First-principles data

As2 O7 Sn1 in C2, no. 5 by r2SCAN, Reuss's bound at 300 K -> r2SCAN Reuss-averaged bulk modulus at 300 K 88.3 GPa
Ba3Lu4O9 in R3 by r2SCAN, Reuss's bound at 300 K -> r2SCAN Reuss-averaged bulk modulus at 300 K 115.2 GPa
YSeF (yttrium fluoroselenide) in P4_2/mmc, no. 131 by r2SCAN, Reuss's bound at 300 K -> r2SCAN Reuss-averaged bulk modulus at 300 K 70 GPa